DFT results

cubic MoFeCoPb in #216 by PBEsol => elastic stiffness c12 181.3 GPa, elastic stiffness c44 70.83 GPa, largest atomic spin magnetic moment 1.395 Bohr magnetons, Poisson's ratio (Voigt–Reuss–Hill average) 0.389, polycrystalline P-wave velocity 4.660 km s⁻¹, aggregate shear-wave velocity VS 1.987 km s⁻¹
tetragonal ScZrCuZn in #99 by PBEsol => elastic stiffness c12 98.24 GPa, elastic stiffness c13 93.49 GPa, elastic stiffness c33 124.8 GPa, elastic stiffness c44 39.07 GPa, largest atomic spin magnetic moment 0.117 Bohr magnetons, unscreened plasma energy averaged over polarisation directions 3.244 eV
tetragonal Mn2PdGe in #123 by PBEsol => elastic stiffness c12 134.8 GPa, elastic stiffness c13 94.82 GPa, elastic stiffness c33 215.6 GPa, elastic stiffness c44 85.35 GPa, largest atomic spin magnetic moment 2.715 Bohr magnetons, Poisson's ratio (Voigt–Reuss–Hill average) 0.299
cubic WIrTiAl in #216 by PBEsol => elastic stiffness c12 202.3 GPa, elastic stiffness c44 115.9 GPa, largest atomic spin magnetic moment 0.300 Bohr magnetons, Poisson's ratio (Voigt–Reuss–Hill average) 0.357, polycrystalline P-wave velocity 5.031 km s⁻¹, aggregate shear-wave velocity VS 2.374 km s⁻¹